First-principles data

* ErAuCu4 [F-43m, no. 216], +1.2% biaxial strain parallel to (001): GGA-PBEsol density 11.82 g/cm³, mean distance to the nearest neighbour 2.598 Å, shortest distance from Cu to its first shell of neighbours 2.457 Å, longest distance from Cu to its first shell of neighbours 2.510 Å, strain normal to the (001) plane -1.245 %
* IrSiSe [P2_1/c, no. 14]: r²SCAN density 9.547 g/cm³, mean distance to the nearest neighbour 2.365 Å, lattice constant a 6.073 Å, lattice constant b 6.058 Å, lattice constant c 6.114 Å, β of the conventional cell 112.2 °
* LiAgZnIn [F-43m, no. 216]: r²SCAN density 7.200 g/cm³, mean distance to the nearest neighbour 2.806 Å, lattice constant a 6.480 Å, mean distance from the Li site to its 8 nearest neighbours 2.806 Å
* VSnS3Se [Pm]: r2SCAN+D3(BJ) density 4.463 g/cm³, mean distance to the nearest neighbour 2.448 Å, lattice constant a 5.790 Å, lattice constant b 3.497 Å, lattice constant c 6.336 Å, β of the conventional cell 90.20 °
* TlNaCdSnS4 [I-4]: HSE density 4.438 g/cm³, mean distance to the nearest neighbour 2.569 Å, lattice constant a 6.983 Å, lattice constant c 9.004 Å, mean distance from the Tl site to its 4 nearest neighbours 3.211 Å
* Sb3S2 [I4/mmm]: r2SCAN+rVV10 density 5.811 g/cm³, mean distance to the nearest neighbour 2.888 Å, lattice constant a 3.498 Å, lattice constant c 20.05 Å, mean distance from the Sb site to its first shell of neighbours 3.268 Å
* TiNb5In2 [I4/mmm, no. 139]: r²SCAN density 8.268 g/cm³, mean distance to the nearest neighbour 2.861 Å, lattice constant a 4.848 Å, lattice constant c 12.68 Å, mean distance from the Ti site to its 8 nearest neighbours 2.825 Å
* Hf2Ta2CN3 [Pmmm, no. 47]: r²SCAN density 14.23 g/cm³, mean distance to the nearest neighbour 2.209 Å, lattice constant a 3.163 Å, lattice constant b 4.489 Å, lattice constant c 6.353 Å, mean distance from the Ta site to its 6 nearest neighbours 2.244 Å
* TaBiO5 [P4/n, no. 85]: r²SCAN density 8.088 g/cm³, mean distance to the nearest neighbour 1.966 Å, lattice constant a 7.041 Å, lattice constant c 3.892 Å, mean distance from the Bi site to its 4 nearest neighbours 2.000 Å
* Sn5SSe2Te2 [R3m]: r²SCAN density 5.917 g/cm³, mean distance to the nearest neighbour 2.936 Å, lattice constant a 4.315 Å, lattice constant c 54.23 Å, mean distance from the Sn site to its 6 nearest neighbours 3.088 Å
* Cu2SnSb2 [R-3m, no. 166]: r²SCAN density 7.686 g/cm³, mean distance to the nearest neighbour 2.668 Å, lattice constant a 4.020 Å, lattice constant c 22.66 Å, mean distance from the Cu site to its 6 nearest neighbours 2.685 Å
* Cu2HOCl [P4mm, no. 99]: r2SCAN+D3(BJ) density 4.679 g/cm³, mean distance to the nearest neighbour 1.699 Å, lattice constant a 3.803 Å, lattice constant c 4.405 Å, mean distance from the Cu site to its 2 nearest neighbours 2.013 Å
* CsKRbIrH6 [F-43m]: r²SCAN density 4.525 g/cm³, mean distance to the nearest neighbour 2.070 Å, lattice constant a 8.746 Å, mean distance from Cs to its 12 nearest neighbours 3.134 Å, mean distance from K to its 12 nearest neighbours 3.134 Å
* NbZr2CN2 [Imm2]: r²SCAN density 7.336 g/cm³, mean distance to the nearest neighbour 2.247 Å, lattice constant a 3.230 Å, lattice constant b 4.559 Å, lattice constant c 9.694 Å, mean distance from the Nb site to its 6 nearest neighbours 2.279 Å
* SrYAl4 [F-43m, no. 216], -1% biaxial strain parallel to (110): r²SCAN density 3.693 g/cm³, mean distance to the nearest neighbour 2.974 Å, shortest distance from Al to its first shell of neighbours 2.809 Å, longest distance from Al to its first shell of neighbours 2.867 Å, strain normal to the (110) plane 0.544 %
* PbSiO3 [Pm-3m], -4.5% biaxial strain in the (001) plane: r²SCAN density 9.499 g/cm³, mean distance to the nearest neighbour 1.958 Å, shortest distance from Si to its first shell of neighbours 1.772 Å, longest distance from Si to its first shell of neighbours 1.972 Å, strain normal to the (001) plane 6.312 %; vs experimental value: unstrained PbSiO3 (P2/c): density 6.49 g/cm³ (crystalline)
* W2NbC2Si [Cm]: GGA-PBEsol density 11.57 g/cm³, mean distance to the nearest neighbour 2.207 Å, lattice constant a 8.255 Å, lattice constant b 2.960 Å, lattice constant c 6.104 Å, β of the conventional cell 99.23 °
* HfPt6Si4 [P-6m2, no. 187]: r²SCAN density 14.45 g/cm³, mean distance to the nearest neighbour 2.441 Å, lattice constant a 7.224 Å, lattice constant c 3.717 Å, mean distance from the Hf site to its 12 nearest neighbours 2.979 Å
* Cu2TeI3Br3 [P1, no. 1]: r2SCAN+D3(BJ) density 5.080 g/cm³, mean distance to the nearest neighbour 2.442 Å, lattice constant a 6.939 Å, lattice constant b 7.100 Å, lattice constant c 7.751 Å, mean distance from Br to its nearest neighbour 2.348 Å
* Sr2IrRuFe2Pb4 [C222, no. 21]: GGA-PBEsol density 10.15 g/cm³, mean distance to the nearest neighbour 2.802 Å, lattice constant a 5.990 Å, lattice constant b 12.86 Å, lattice constant c 5.988 Å, mean distance from the Pb site to its 4 nearest neighbours 2.664 Å
* MnCoRhSn [Pmmm, no. 47]: GGA-PBEsol density 9.895 g/cm³, mean distance to the nearest neighbour 2.641 Å, lattice constant a 3.344 Å, lattice constant b 4.088 Å, lattice constant c 4.118 Å, mean distance from the Rh site to its 14 nearest neighbours 2.819 Å
* Ni2Ga2Sn [P-3m1, no. 164]: r²SCAN density 8.219 g/cm³, mean distance to the nearest neighbour 2.408 Å, lattice constant a 4.247 Å, lattice constant c 4.858 Å, mean distance from the Sn site to its 6 nearest neighbours 2.552 Å
* Ga3PSb2 [Imm2, no. 44]: r²SCAN density 5.214 g/cm³, mean distance to the nearest neighbour 2.464 Å, lattice constant a 4.183 Å, lattice constant b 12.52 Å, lattice constant c 5.884 Å, mean distance from the Ga site to its 4 nearest neighbours 2.559 Å
* ZnPtNi2N [P4/mmm, no. 123]: GGA-PBEsol density 11.66 g/cm³, mean distance to the nearest neighbour 2.040 Å, lattice constant a 3.695 Å, lattice constant c 4.086 Å, mean distance from the Zn site to its 2 nearest neighbours 2.043 Å